DFT results

Q: What does r2SCAN+SOC give for ordered Ag2Al0.5Ga0.5 (space group Pmc21)?
A: The calculated band gap is 0.00 eV.